DFT results

An O atom (bonded to 2 Ga and 1 Zn; 3.15 Å from the defect) at an O vacancy (charge +2; the missing O was bonded to 1 In, 1 Ga and 1 Zn; nearest metals Zn at 2.3 Å, Zn at 2.8 Å, Ga at 3.0 Å, Ga at 3.0 Å and In at 3.2 Å) in InGaZnO$_4$ quenched into the amorphous state at 3 K ps⁻¹ was studied in r²SCAN (remark: not checked against measurements; a learned potential made the glass; without the cell's charged background, about 0.2 eV higher per unit of positive charge; with the core hole its sign may differ), where its initial-state O 1s binding-energy shift (relative to its element's mean in the defect-free film) equals -0.44 eV and its initial-state O 1s binding-energy shift (relative to the same atom without the defect) equals -0.04 eV.